DFT results

Compound, Symmetry, Method, Remark, Result
GdMgTl2, "P4/mmm, No. 123", r2SCAN meta-GGA, -, net moment 0.00 μB/atom
NaLiB2O4, I-4, HSE06 hybrid DFT, -, calculated least direct gap 9.21 eV
Cs2BaCaSb2, "P-4m2, No. 115", r2SCAN+rVV10, -, net moment 0.00 μB/atom
tellurium disulfide, "C2, No. 5", r2SCAN+rVV10, the crystal is unstable, energy given off on taking up O2 3.68 eV per molecule
CoAsO4, "Imma, No. 74", r2SCAN+U, -, density 5.11 g/cm³
AgCuFe2Te4, I-42m, HSE06 hybrid DFT, -, calculated least direct gap 1.36 eV
LuRuO4, "P21212, No. 18", r2SCAN meta-GGA, -, calculated band gap 0.47 eV
MnWN2, P63/mmc, r2SCAN meta-GGA, -, density 10.98 g/cm³; cohesive energy 5.82 eV/atom